PBEsol gives copper tin antimonide (CuSnSb2) in I-42d a lowest optical phonon frequency at Γ (imaginary shown as negative) of 45.68 cm⁻¹.

mTASK gives InAg2AsSe4 in I-4 an electron effective mass of 0.50 m₀.

PBEsol predicts that Pt4Ge in P-1 has a DOS near EF (about ±0.2 eV) of 0.644 states/eV per atom.

BEEF-vdW predicts that TaNi4 intermetallic in R-3m has a volume of 13 Å³ per atom.

r2SCAN gives SrZrSb in I4/mmm a volume of 30 Å³ per atom.

HSE06 gives Mg2SeS in P-4m2 (-1% uniaxial strain along [100]) a calculated Eg^dir of 3.801 eV, an E_strained − E_unstrained of 0.429 meV per atom and a uniaxial stress σ (positive in tension) of -0.554 GPa.

SCAN predicts that silver copper indium sulfide (AgCuIn2S4) in I-42m (remark: doubtful: it includes the strain energy of another functional's geometry) has a formation energy from the elements of -0.6 eV per atom.

PET-OMat-S (machine-learned potential) gives La2Cu2AlGa5 intermetallic in Amm2 (+1.2% strain applied along the [001] axis) an E_strained − E_unstrained of 0.554 meV per atom and a uniaxial stress σ (positive in tension) of 0.780 GPa.

PBEsol predicts that HfGaIr2 intermetallic in Fm-3m has a volume of 16 Å³ per atom.

PBEsol predicts that yttrium cobalt boride (YCo2B2) in I4/mmm has a DOS near EF (about ±0.2 eV) of 0.330 states/eV per atom.

TASK gives InGaS2Se in Cm a calculated Eg^dir of 1.688 eV.

r2SCAN gives Li6AsBi in P-6m2 a Debye characteristic temperature from elastic data of 324.3 K.

r2SCAN predicts that potassium barium tin iodide (K2BaSnI6) in R3 (under 1 GPa pressure) has an electron effective mass of 0.97 m₀.

HSE06 gives La3Rh2ZnGa2 intermetallic in Imm2 (remark: doubtful: it includes the strain energy of another functional's geometry) a formation energy from the elements of -0.7 eV per atom.

rMS-RPBEl gives WRuCu intermetallic in I4mm (+1% isotropic strain within the (110) plane) a DOS near EF (about ±0.2 eV) of 0.879 states/eV per atom and a ⟨vF⟩ of 2.188 10⁵ m/s.

r2SCAN+rVV10 predicts that SnTe (tin telluride) in Pnma (shear strain of +1.8% between the [010] and [001] directions) has a mean distance to the closest neighbouring atom of 2.952 Å, a smallest first-neighbour distance of tin of 2.952 Å and a distance from Sn to its farthest first-shell neighbor of 2.988 Å.